intermetallic Sc₃CuZn₃ in Imm2, #44 / r2SCAN meta-GGA / Sc 3d projected DOS at the Fermi level (states/eV per Sc atom): 1.08 / Cu 3d projected DOS at the Fermi level (states/eV per Cu atom): 0.094 / Zn 3d projected DOS at the Fermi level (states/eV per Zn atom): 0.013
intermetallic YScInAl in F4̄3m, #216 / r2SCAN meta-GGA / Y 4d projected DOS at the Fermi level (states/eV per Y atom): 0.53 / Sc 3d projected DOS at the Fermi level (states/eV per Sc atom): 0.73 / In 5s projected DOS at the Fermi level (states/eV per In atom): 0.041 / In 5p projected DOS at the Fermi level (states/eV per In atom): 0.13 / Al 3p projected DOS at the Fermi level (states/eV per Al atom): 0.16
intermetallic BaSc₄Zn₅ in P4/mmm, #123 / r2SCAN meta-GGA / Ba 5d projected DOS at the Fermi level (states/eV per Ba atom): 0.61 / Sc 3d projected DOS at the Fermi level (states/eV per Sc atom): 1.16 / Zn 3d projected DOS at the Fermi level (states/eV per Zn atom): 0.016
CaFeIn4 in Pmma / r2SCAN meta-GGA / Ca 3d projected DOS at the Fermi level (states/eV per Ca atom): 0.19 / Fe 3d projected DOS at the Fermi level (states/eV per Fe atom): 0.72 / In 5s projected DOS at the Fermi level (states/eV per In atom): 0.046 / In 5p projected DOS at the Fermi level (states/eV per In atom): 0.16
intermetallic CaLaRh₂Al₄ in Amm2, #38 / r2SCAN meta-GGA / Ca 3d projected DOS at the Fermi level (states/eV per Ca atom): 0.24 / La 5d projected DOS at the Fermi level (states/eV per La atom): 0.52 / La 4f projected DOS at the Fermi level (states/eV per La atom): 0.064 / Rh 4d projected DOS at the Fermi level (states/eV per Rh atom): 0.30 / Al 3p projected DOS at the Fermi level (states/eV per Al atom): 0.34
intermetallic Sr₂NiPdGa₄ in Amm2, #38 / r2SCAN meta-GGA / Sr 4d projected DOS at the Fermi level (states/eV per Sr atom): 0.35 / Ni 3d projected DOS at the Fermi level (states/eV per Ni atom): 0.43 / Pd 4d projected DOS at the Fermi level (states/eV per Pd atom): 0.17 / Ga 4s projected DOS at the Fermi level (states/eV per Ga atom): 0.045 / Ga 4p projected DOS at the Fermi level (states/eV per Ga atom): 0.39
ZrTi2Rh4As4 in Pm / r2SCAN meta-GGA / Zr 4d projected DOS at the Fermi level (states/eV per Zr atom): 0.62 / Ti 3d projected DOS at the Fermi level (states/eV per Ti atom): 1.36 / Rh 4d projected DOS at the Fermi level (states/eV per Rh atom): 0.71 / As 4s projected DOS at the Fermi level (states/eV per As atom): 0.020 / As 4p projected DOS at the Fermi level (states/eV per As atom): 0.27
intermetallic Ti₈PtCu₃ in P4/mmm, #123 / r2SCAN meta-GGA / Ti 3d projected DOS at the Fermi level (states/eV per Ti atom): 0.36 / Pt 5d projected DOS at the Fermi level (states/eV per Pt atom): 0.29 / Cu 3d projected DOS at the Fermi level (states/eV per Cu atom): 0.057
intermetallic La₃Ni₄Al₂ in C2/m, #12 / r2SCAN meta-GGA / La 5d projected DOS at the Fermi level (states/eV per La atom): 0.84 / La 4f projected DOS at the Fermi level (states/eV per La atom): 0.074 / Ni 3d projected DOS at the Fermi level (states/eV per Ni atom): 0.53 / Al 3p projected DOS at the Fermi level (states/eV per Al atom): 0.55
intermetallic FeCo₅Ga₄ in P4/mmm, #123 / r2SCAN meta-GGA / Fe 3d projected DOS at the Fermi level (states/eV per Fe atom): 0.080 / Co 3d projected DOS at the Fermi level (states/eV per Co atom): 0.34 / Ga 4s projected DOS at the Fermi level (states/eV per Ga atom): 0.014 / Ga 4p projected DOS at the Fermi level (states/eV per Ga atom): 0.11
Sc₂Cr₄Ga₃C₃ (scandium chromium gallium carbide) in C2/c, #15 / r2SCAN meta-GGA / Sc 3d projected DOS at the Fermi level (states/eV per Sc atom): 0.26 / Cr 3d projected DOS at the Fermi level (states/eV per Cr atom): 0.63 / Ga 4s projected DOS at the Fermi level (states/eV per Ga atom): 0.022 / Ga 4p projected DOS at the Fermi level (states/eV per Ga atom): 0.15 / C 2p projected DOS at the Fermi level (states/eV per C atom): 0.13
intermetallic La₅AgGa₄ in P4/mmm, #123 / r2SCAN meta-GGA / La 5d projected DOS at the Fermi level (states/eV per La atom): 0.67 / La 4f projected DOS at the Fermi level (states/eV per La atom): 0.082 / Ag 4d projected DOS at the Fermi level (states/eV per Ag atom): 0.060 / Ga 4s projected DOS at the Fermi level (states/eV per Ga atom): 0.034 / Ga 4p projected DOS at the Fermi level (states/eV per Ga atom): 0.34